Computed values

ZnSnO2 (space group P4mm) by LDA (remark: doubtful: it includes the strain energy of another functional's geometry) => ΔHf -1.23 eV/atom
rhombohedral MgZnO2 (space group #166) by PBE+D3(BJ) (remark: doubtful: it includes the strain energy of another functional's geometry) => ΔHf -2.08 eV/atom
orthorhombic Fe2PtPdNi4 (space group #38) by PBEsol => ΔHf -0.09 eV/atom
orthorhombic WTiGe2 (space group #25) by r²SCAN+rVV10 (remark: doubtful: it includes the strain energy of another functional's geometry) => ΔHf -0.14 eV/atom
rhombohedral GeSb2Te4 (space group #160) by r²SCAN+rVV10 (remark: doubtful: it includes the strain energy of another functional's geometry) => ΔHf -0.08 eV/atom; vs measured: GeSb2Te4 (phase not stated): formation enthalpy = -92 kJ/mol
monoclinic AgCrF4 (space group #13) by PBE+U => ΔHf -2.43 eV/atom
hexagonal W2SeTe3 (space group #187), P3m1 ordered phase, 0% dissimilar pairs by LDA (remark: doubtful: it includes the strain energy of another functional's geometry) => ΔHf -0.20 eV/atom
rhombohedral Ba2ScTaS6 (space group #148) by PBE => ΔHf -1.67 eV/atom
monoclinic PtNi5 (space group #12) by PBE+rVV10L (remark: doubtful: it includes the strain energy of another functional's geometry) => ΔHf -0.04 eV/atom
tetragonal ZrWN2 (space group #123) by MACE-MPA-0 (machine-learned potential) => ΔHf -0.84 eV/atom
BaSrHfSnO6 (space group Pmmm) by r²SCAN => ΔHf -3.06 eV/atom
orthorhombic Nb2O5 (space group #55) by r²SCAN => ΔHf -2.80 eV/atom; vs measured: Nb2O5 (phase not stated): formation enthalpy = -1945.4 kJ/mol, or -2.8805 eV/atom
orthorhombic CaPbTi2O5S (space group #38) by SevenNet-l3i5 (machine-learned potential) => ΔHf -2.47 eV/atom
BiSbS3, sheet by TPSS (remark: doubtful: it includes the strain energy of another functional's geometry) => ΔHf -0.31 eV/atom
BaSrZr2O6 (space group Cmmm) by MS2 (remark: doubtful: it includes the strain energy of another functional's geometry) => ΔHf -3.48 eV/atom
monoclinic Zn2SeTe (space group #6), Pm ordered phase, 56% dissimilar pairs by PET-OMat-S (machine-learned potential) => ΔHf -0.58 eV/atom